## SiBr4 surface species on C54-TiSi2(131) with Si and Ti in the outermost layer (axis lengths a < b < c)
rev-vdW-DF2 results
remark: a pose with a barely broken bond is lower; some starts fell apart, so it may be short-lived
zero-point energy change on adsorption: -0.01 eV
net Bader charge on the adsorbate: -0.42 e
work function change on adsorption (one adsorbate per 1.11 nm²): 0.05 eV
highest harmonic wavenumber of the adsorbate: 428 cm-1

## substitutional Ru at the Nb site 1.2 Å below the Si-terminated NbSi2(10-12) surface
rev-vdW-DF2 results
remark: this method missed its lab check on pure metals
substitution energy (Ru taken from solid Ru, Nb returned to solid Nb): 0.14 eV
segregation energy (from the like site 4.1 Å deep, negative if this site is favored): -0.62 eV

## AlMe3 adsorbed on a free monolayer of MoS2, with one top S in 16 missing, coverage 0.72 per nm², intact
r2SCAN+rVV10 in VASP results
remark: not checked against measurements
adsorption energy (against half a free Al2Me6 molecule): -0.09 eV

## amorphous In-Ga oxide (In:Ga = 1:2), Ga atom (neighbours O at 1.80, 1.86, 1.87 and 1.87 Å; nearest metal Ga at 3.13 Å; 4.53 Å from the defect) at an O vacancy (charge +1; the missing O was bonded to 3 Ga; nearest metals Ga at 1.8 Å, Ga at 2.3 Å, Ga at 2.7 Å, Ga at 2.9 Å and Ga at 3.0 Å)
DFT (r2SCAN) results
remark: not checked against measurements; a learned potential made the glass; it may ionize in a larger cell; this method's Ga and In couplings were 30 to 70% too small in two measured radicals; the isotropic part lacks core polarization; this form is never the stable one in HSE06
isotropic ⁶⁹Ga hyperfine coupling: 120 MHz
principal ⁶⁹Ga hyperfine value (smallest in size): 117 MHz
principal ⁶⁹Ga hyperfine value (middle in size): 118 MHz
principal ⁶⁹Ga hyperfine value (largest in size): 126 MHz

## ligand-exchange equilibrium [Hf(OH)4(H2O)2] + CH4N2O ⇌ [Hf(CH4N2O)(OH)4(H2O)] + H2O in water, ligand, in any protonation state: urea
PBE0-D3(BJ)/SMD//B3LYP-D4 with 12 explicit outer waters results
remark: not checked against measurements, and ωB97M-V/SMD's mean absolute error on binding constants is 1.8 log units
log10 of the equilibrium constant at 25 °C: 0.9

## B2 adsorbed on Rh(211)
RPBE//rev-vdW-DF2 results
remark: the same calculation in rev-vdW-DF2 missed its lab check
formation energy (against BH3(g) and H2(g)): -2.55 eV

## (0001) face of AlN with three quarters of its outermost aluminum atoms bound to NH2 and the remainder to NH3, reacted SiCl4 (split into Cl3H2NSi (with NH2 from the slab, with no bond to the surface) and Cl (on Al)), coverage 1.00 per nm²
r2SCAN on r2SCAN+rVV10 geometries results
remark: the slab has an unscreened polarization field; other products may be lower
shift of the vacuum level by the adsorbate (relative to the adsorbate-free surface): 0.94 eV

## silicon-doped wurtzite AlN (6.25% of the cation sites) with 2.08% compensating cation vacancies, (0001) film at -2% biaxial strain, one quasi-random Al44Si3N48 cell
DFT-LDA results
remark: not checked against measurements
longitudinal sound speed along c at open circuit: 11.33 km/s

## clean TiN(100) surface, Si atom (bonded to H and 3 C) of intact adsorbed SiHMe3, coverage 0.86 per nm²
r2SCAN ΔSCF on r2SCAN+rVV10 geometries results
remark: not checked against measurements; the hole is probably overscreened in this small cell
core-level Si 2p3/2 binding-energy shift (relative to Si bonded to H and 3 C in gaseous SiHMe3, after adding the adsorbate-free surface's work function): -1.15 eV
final-state (screening) part of the Si 2p3/2 shift (relative to Si bonded to H and 3 C in gaseous SiHMe3, after adding the adsorbate-free surface's work function): -1.97 eV

## the gas-phase reaction HfCpCl3 + cyclo[NHSiH2NHSiH2] → Hf(cyclo[NSiH2NHSiH2])CpCl2 + HCl, second reactant: a molecular model of a silazane ring of two Si; surface modeled: silicon nitride
r2SCAN-D4//ωB97X-D3(BJ) results
remark: not checked against measurements; the saddle lies below the separated products; a structure keeps a stray imaginary mode; a lower saddle may exist
activation enthalpy at 298 K (from separated reactants, singlet path): 42.5 kJ/mol

## rutile tin dioxide (P42/mnm), Au_Sn, with the pure elements as reservoirs
rev-vdW-DF2 with HSE06 band edges results
remark: not checked against measurements
formation energy with Fermi level in mid gap: 5.51 eV
most stable charge with Fermi level in mid gap: 1 e

## (10-10)-oriented wurtzite ZnO with 0.7 HF/nm² adsorbed on a previously adsorbate-free surface, 1.34 nm² cell
r2SCAN+rVV10 results
mean Bader charge before the modification (surface O bonded to 1 H of the added atoms): -1.24 e
mean Bader charge after the modification (surface O bonded to 1 H of the added atoms): -1.25 e
mean length of the intact back bonds to Zn before the modification (surface O bonded to 1 H of the added atoms): 1.885 Å
mean length of the intact back bonds to Zn after the modification (surface O bonded to 1 H of the added atoms): 2.042 Å

## bare Ru(0001) surface, reaction [C4H9S]* + AlCl3 → Cl* + [C4H9S]AlCl2* at a full inhibitor layer of butanethiol (bound by BuSH → C4H9S* + ½ H2; 5.7 per nm²), less one molecule per cell,, 1.57 nm² cell
r2SCAN+rVV10 results
remark: not checked against measurements; the separated products may be too high
reaction energy (from the separated reactants to the separated products): 0.86 eV

## aqueous reaction H2O + H6N2O2Si2 (SMILES O[Si]1(O)N[SiH2]N1) → Si(OH)3(NHSiH2NH2), undissociated molecules at 1 mol/L in pure water, no explicit solvent
LC-ωPBE-D3(BJ)/SMD//B3LYP-D4 results
remark: checked against only a few measurements
Gibbs energy of reaction at 25 °C: -87.8 kJ/mol

## amorphous InGaZnO4 (cooled at 270 K/ps), O atom (bonded to 3 In and 1 Zn; to 2 In, 1 Ga and 1 Zn without the defect; 2.38 Å from the defect) at an O vacancy holding two H (charge +2; as one H on metal and a hydroxyl; the missing O was bonded to 3 Zn; nearest metals Zn at 1.8 Å, Zn at 2.2 Å, Zn at 2.5 Å, Zn at 3.2 Å and In at 3.7 Å)
DFT (r2SCAN) results
remark: not checked against measurements; a learned potential made the glass; without the cell's charged background, about 0.2 eV higher per unit of positive charge; with the core hole its sign may differ
initial-state O 1s binding-energy shift (relative to its element's mean in the defect-free film): -0.27 eV
initial-state O 1s binding-energy shift (relative to the same atom without the defect): -0.09 eV

## a-SiO2 slab with 4.1 surface OH per nm², tetrakis(dimethylamido)hafnium adsorbed on a full inhibitor layer of CF3COOH (bound by CF3COOH + OH* → C2O2F3* + H2O; 3.4 per nm²), 1.45 nm² cell
rev-vdW-DF2//r2SCAN+rVV10 results
remark: not checked against measurements; one patch of a glass that a learned potential made; the slab has a lower form
molecular adsorption energy (negative if bound): -0.37 eV

## single Au atom on free-standing ML 1H-WSe2 with a pair of nearest-neighbour vacant Se columns
r2SCAN+rVV10 results
remark: not checked against measurements; leaving the opening costs more
barrier to pass through the sheet from where it lands: 1.11 eV

## In-Ga-O in the amorphous phase (In:Ga at. ratio 3:1), O atom (bonded to 3 In; 3.83 Å from the defect) at interstitial H (charge -1; as H on metal; nearest metals In at 1.8 Å, In at 2.0 Å, Ga at 2.4 Å, In at 2.9 Å and In at 3.5 Å)
LAK on r2SCAN geometries results
remark: such values missed their lab check; a learned potential made the glass; usually not the lowest form at this charge; includes a lasting rearrangement of the glass
quadrupole coupling C_Q of ¹⁷O: 5.75 MHz

## the gas-phase ion-pair formation e⁻ + isoprene → CH3CCH2⁺ + C2H3⁻ + e⁻, parent molecule: 2-methyl-1,3-butadiene
ωB97M-V//ωB97X-D3(BJ) results
remark: not checked against measurements
thermochemical threshold energy at 0 K: 11.42 eV

## CH3CHCH2 adsorbate on γ-phase TiAl(110) with Al termination
RPBE//rev-vdW-DF2 results
remark: the same calculation in rev-vdW-DF2 missed its lab check
adsorption energy (negative if bound): 0.08 eV
formation energy (against CH4(g) and H2(g)): 3.12 eV

## silylation channel of the gas-phase MoOCl3 + Si2H6 reaction leading to MoO(SiH3)Cl2 + SiH3Cl
PW6B95-D3(BJ)//ωB97X-D3(BJ) results
remark: not checked against measurements
activation enthalpy at 298 K (from separated reactants, doublet path): 72.1 kJ/mol

## wurtzite GaN co-doped with Mg (12.5% of cation sites) and Ti (12.5% of cation sites), stress-free, one quasi-random Ga36Mg6Ti6N48 cell, uniform polarization reversal through the layered hexagonal structure
r2SCAN+rVV10 results
volume per cation site (at the transition state): 22.27 Å³
c/a ratio (at the transition state): 1.359
calculated band gap (at the transition state): 1.70 eV

## bulk LaF3 (P-3c1), etch reaction LaF3(s) + 2 NH3(g) → LaF3(NH3)2(g)
rev-vdW-DF2//r2SCAN+rVV10 results
remark: only r2SCAN+rVV10 has a lab check's verdict
overall reaction energy per atom removed: 2.27 eV

## gas-to-solid reaction forming one MoSi2(s) from MoO2Cl2(g) and 10 SiH3Cl(g), with 6 SiCl2(g), 2 SiO(g) and 15 H2(g) as by-products
rev-vdW-DF2 results
remark: this method missed its lab check, putting depositions too far uphill
electronic reaction energy: 7.68 eV
reaction free energy with each gas at 1 bar (200 °C): -0.09 eV
reaction free energy with each gas at 1 bar (300 °C): -1.53 eV
reaction free energy with each gas at 1 bar (400 °C): -2.99 eV